DFT results

Calculations on a V_Sc[0] center (site 3 of 3) in orthorhombic ordered ScSe0.8S0.2 (Immm, No. 71) (supercell of 30 atoms) with DFT (r2SCAN) yield a density of states within about 0.4 eV of the Fermi level of 0.557 states/eV per atom. Calculations on a Mg_Sr[0] center in orthorhombic Mg4SrZn (Pmma, No. 51) (supercell of 48 atoms) with hybrid DFT (HSE06) yield a density of states within about 0.4 eV of the Fermi level of 0.405 states/eV per atom. Calculations on ScMo2Al3In (Fmm2) with DFT (r2SCAN) yield a density of states within about 0.4 eV of the Fermi level of 0.465 states/eV per atom, a shear modulus (Hill average) of 84.14 GPa, a Young's modulus (Hill average) of 209.9 GPa, an energy of mixing from ScMo2Al4 and ScMo2In4 in the I4/mmm structure of 20.19 meV/atom, a Poisson's ratio (Hill average) of 0.247 and a longitudinal speed of sound in a polycrystal of 6.509 km/s. With hybrid DFT (HSE06), we obtain for an Au_Rh center in orthorhombic PtRh2Zr5 (Fmmm, No. 69) (1 in every 8 substituted) a density of states within about 0.4 eV of the Fermi level of 0.792 states/eV per atom. Calculations on Ag substituting for Pt (next to 3 Ca, 3 In, 1 La and 4 Pt) in CaLaPt4In2 (P-6m2) (1 in 16) with vdW-DF3-opt2 yield a density of states within about 0.4 eV of the Fermi level of 0.454 states/eV per atom. Calculations on a Cu_i[0] center in trigonal Ag8Cu (P-3m1, No. 164) (supercell of 36 atoms) with DFT-PBEsol yield a density of states within about 0.4 eV of the Fermi level of 0.275 states/eV per atom. With DFT-PBEsol, we obtain for a V_Ag[0] center (5-fold site) in tetragonal Ag3BaIn4 (P4/mmm, No. 123) (supercell of 32 atoms) a density of states within about 0.4 eV of the Fermi level of 0.429 states/eV per atom. With rev-vdW-DF2, we obtain for an In_Ga center in tetragonal GaPdRhTi (I-4m2, No. 119) (1 in every 8 substituted) a density of states within about 0.4 eV of the Fermi level of 0.588 states/eV per atom.